Nb4Ga2BC (space group P-31m, trigonal)
functional: optB88-vdW
remark: doubtful: it includes the strain energy of another functional's geometry
enthalpy of formation: -0.5 eV atom⁻¹

B8N3P4As (space group Pmm2)
functional: LDA
remark: doubtful: it includes the strain energy of another functional's geometry
enthalpy of formation: -0.4 eV atom⁻¹

CaIr2B2 (space group Fddd)
functional: SevenNet-0 (machine-learned potential)
enthalpy of formation: -0.7 eV atom⁻¹

Ta3MoC4 (space group Pm-3m)
functional: MS-B86bl
enthalpy of formation: -0.4 eV atom⁻¹